DFT results

## Y2ScIn3N6 (C2), uniaxial strain ∥ [001]: +1.6%
r2SCAN meta-GGA results
remark: doubtful
hole mass (harmonic mean over directions): 0.829 m_e

## GePtS2Se2 (P3m1), under biaxial strain of -3% in the (0001) plane
PBE+D3(BJ) results
lattice constant a: 3.482 Å
lattice constant c: 22.61 Å
density: 6.851 g/cm³
mean distance to the nearest neighbour: 2.443 Å
shortest distance from Ge to its first shell of neighbours: 2.439 Å
longest distance from Ge to its first shell of neighbours: 2.532 Å

## Ni4GeSi3 (Pm), under biaxial strain of +1.5% in the (001) plane
DFT (PBE) results
lattice constant a: 5.335 Å
lattice constant b: 3.415 Å
lattice constant c: 5.623 Å
density: 6.347 g/cm³
mean distance to the nearest neighbour: 2.315 Å
shortest distance from Ni to its first shell of neighbours: 2.291 Å

## GdCoAgB2 (I-4m2), 4 GPa
DFT (PBEsol) results
volume: 12.2 Å³ per atom

## Cd2Hg2Cl3I5 (Pmm2), under biaxial strain of +1% in the (001) plane
HSE06@PBE results
computed band gap: 2.09 eV

## Ga3P2As (P3m1), +0.8% biaxial strain in the (0001) plane
PBE+D3 results
computed band gap: 1.23 eV

## Eu2GaAl3 (R-3m)
r2SCAN meta-GGA results
remark: doubtful
density of states within about 0.2 eV of the Fermi level: 1.091 states/eV per atom
spin polarisation near the Fermi level: 63.07 %

## ThCr2Si2-type LaCo2P2 (I4/mmm), spins alternating (100) planes
AM05 results
volume: 15.3 Å³ per atom

## AgGaSSe (Pc), P1-ordered, unlike-pair fraction 50%
PET-OMAD-S (machine-learned potential) results
formation energy: -0.46 eV per atom

## titanium dioxide, 2D slab
DFT (PBE) results
mean in-plane Young's modulus of the sheet: 152.9 N/m

## Ag2InNbO5 (P4mm)
CHGNet 0.3.0 (machine-learned potential) results
remark: without LO-TO splitting
highest zone-center phonon: 840 cm⁻¹

## GeS (P63/mmc)
DFT-LDA results
remark: doubtful: it includes the strain energy of another functional's geometry
energy relative to the rocksalt structure: 105.4 meV/atom